Calculated properties

* Zn4SeS2Te [I-4]: GGA-PBEsol longitudinal speed of sound in a polycrystal 4.601 km/s, transverse speed of sound in a polycrystal 2.442 km/s, elastic Debye temperature 290.2 K
* intermetallic HfRu2In [Fm-3m]: PET-OMat-S (machine-learned potential) longitudinal speed of sound in a polycrystal 4.807 km/s, transverse speed of sound in a polycrystal 2.522 km/s, elastic Debye temperature 327.5 K
* magnesium rhodium boride (MgRh3B) [Pm-3m]: MACE-MPA-0 (machine-learned potential) longitudinal speed of sound in a polycrystal 5.794 km/s, transverse speed of sound in a polycrystal 3.135 km/s, elastic Debye temperature 435.0 K
* ZnAlGaSe3Te [P1]: GGA-PBEsol longitudinal speed of sound in a polycrystal 3.801 km/s, transverse speed of sound in a polycrystal 2.192 km/s, elastic Debye temperature 247.3 K
* intermetallic AuZn3 [Pm-3m]: PET-OMat-S (machine-learned potential) longitudinal speed of sound in a polycrystal 3.199 km/s, transverse speed of sound in a polycrystal 1.107 km/s, elastic Debye temperature 150.2 K
* intermetallic WNi3MgZn [I4/mmm]: GGA-PBEsol longitudinal speed of sound in a polycrystal 5.255 km/s, transverse speed of sound in a polycrystal 2.887 km/s, elastic Debye temperature 412.3 K
* Sc4Au4Cu3Ag [I4mm]: GGA-PBEsol longitudinal speed of sound in a polycrystal 4.262 km/s, transverse speed of sound in a polycrystal 2.150 km/s, elastic Debye temperature 280.9 K
* ZnCd3SSeTe2 [Cm]: GGA-PBEsol longitudinal speed of sound in a polycrystal 3.616 km/s, transverse speed of sound in a polycrystal 1.751 km/s, elastic Debye temperature 191.8 K
* CsNaLiTaS4 [I-4]: GGA-PBEsol longitudinal speed of sound in a polycrystal 3.200 km/s, transverse speed of sound in a polycrystal 1.628 km/s, elastic Debye temperature 181.3 K
* intermetallic LaScZn2 [Fm-3m]: PET-OMAD-S (machine-learned potential) longitudinal speed of sound in a polycrystal 3.802 km/s, transverse speed of sound in a polycrystal 1.810 km/s, elastic Debye temperature 217.2 K
* intermetallic Ir6Zn3Zr2Al [Immm]: GGA-PBEsol longitudinal speed of sound in a polycrystal 4.898 km/s, transverse speed of sound in a polycrystal 2.491 km/s, elastic Debye temperature 339.4 K
* zirconium titanium silicide (Zr3TiSi4) [Cm]: GGA-PBEsol (remark: doubtful: it relaxed to a cell whose proportions differ from the given one's by over 8%) longitudinal speed of sound in a polycrystal 7.192 km/s, transverse speed of sound in a polycrystal 4.225 km/s, elastic Debye temperature 546.1 K